Q: What does DFT-PBEsol give for Ho-doped polar orthorhombic ZrO2 (Pca2₁) with Ho on 6.25% of cation sites and charge-compensating vacancies on 1.56% of O sites (stress-free, one quasi-random Zr30Ho2O63 cell, uniform polarization reversal with oxygen crossing the cation planes, through Pbcm) (remark: not checked against measurements)?
A: The switching barrier is 135.9 meV per formula unit, the energy of the reversed state relative to the start, with the dopants left in place is 2.4 meV per formula unit and the spontaneous polarization (half the charge switched along c) is 66.3 μC/cm².

Q: What does r²SCAN on r²SCAN+rVV10 geometries give for an F atom (bonded to Mo; accepting an H bond from O; one of 5 alike) of intact adsorbed MoF6 on hydroxyl-covered wurtzite-type ZnO(0001) bearing 5.6 bridge-bonded OH groups per square nanometer (coverage 0.92 per nm²) (remark: the slab has an unscreened polarization field; partly dissociated, with a bond stretched by over 18%; a bond of the surface opens)?
A: The Bader charge of F (ground state) is -0.64 e, the Bader charge of F (with the core hole, counting its charge) is 0.02 e, the adsorbate's gain of Bader electrons with the core hole (which overstates the charge transfer) is 0.26 and the range of the initial-state F 1s shifts over the like atoms (highest less lowest) is 0.24 eV.

Q: What does HSE06 ΔSCF give for an In atom (bonded to 6 O at 2.04 to 2.25 Å; 2.6 Å from the defect's centre; 2.0 Å into the amorphous InGaZn4O7 from the interface) at interstitial H (charge +1; 2.1 Å into the amorphous InGaZn4O7 from the interface) in a stack of amorphous Al2O3 film on amorphous InGaZn4O7 (remark: atoms' shifts narrowly missed their lab check; one small model of the interface)?
A: The core-level In 3d binding-energy shift (relative to the same atom without the defect) is 0.50 eV.

Task: estimate the r²SCAN+rVV10 result for a polar tetragonal (P4mm) KNbO3(001) slab between the (001) faces of two short-circuited iron electrodes (17 cation planes thick, ending in NbO2, bcc Fe strained to fit the film, abrupt single-domain model, planes counted from the interface that the polarization points away from) (remark: not checked against measurements).
Answer: density of states at the Fermi level in cation plane 1 0.15 per eV per cation, density of states at the Fermi level in cation plane 2 0.0029 per eV per cation, density of states at the Fermi level in cation plane 3 0.0080 per eV per cation, density of states at the Fermi level in cation plane 4 0.00016 per eV per cation, density of states at the Fermi level in cation plane 5 0.00093 per eV per cation and density of states at the Fermi level in cation plane 6 1.7e-05 per eV per cation

Q: What does DFT (r2SCAN) give for interstitial N in Nb in Im-3m, No. 229 (108-site supercell)?
A: The Bader charge of N is -1.71 e, the shortest N-Nb distance is 2.04 Å, the coordination number of N is 6, the relaxation volume is 7.1 Å³, the lowest principal value of the elastic dipole tensor is 5.5 eV and the middle principal value of the elastic dipole tensor is 5.5 eV.

Task: estimate the DFT (r2SCAN) result for an O atom (bonded to 2 Ga and 1 Zn; 3.01 Å from the defect) at an O vacancy holding two H (charge 0; as two H on metals; the missing O was bonded to 2 Ga and 1 Zn; nearest metals Ga at 1.8 Å, Ga at 2.1 Å, Zn at 2.1 Å, Ga at 3.5 Å and Zn at 3.7 Å) in amorphous Ga-Zn oxide (Ga:Zn = 1:1) (remark: not checked against measurements; a learned potential made the glass; with the core hole its sign may differ).
Answer: initial-state O 1s binding-energy shift (relative to its element's mean in the defect-free film) 0.47 eV and initial-state O 1s binding-energy shift (relative to the same atom without the defect) 0.21 eV

Task: estimate the DD-r²SCAN result for a defect pair of C substituting for O and Ta substituting for Hf in Hf1 O4 Zr1 in Pc, No. 7 (an ordered alloy, in its lowest form at each charge) (remark: not checked against measurements).
Answer: relaxation volume (charge -3, Fermi level at the valence band top) 10.4 Å³, relaxation volume (charge -3, Fermi level at the conduction band bottom) 3.9 Å³, slope of the formation energy with tensile biaxial strain in the (001) plane (charge -3, Fermi level at the valence band top) -128 meV/% and slope of the formation energy with tensile strain under uniaxial stress along [100] (charge -3, Fermi level at the valence band top) 11 meV/%

Task: estimate the DFT (r2SCAN) result for a defect pair of As substituting for Si and F substituting for C in 4H-SiC (4H polytype, charge 0, on the Si site with 4 C at 1.89 to 1.90 Å and the C site with 4 Si at 1.89 Å).
Answer: Bader charge of C (mean over 2 atoms 3.7 Å from the defect's centre) -2.74 e and Bader charge of Si (one atom 4.1 Å from the defect's centre) 2.74 e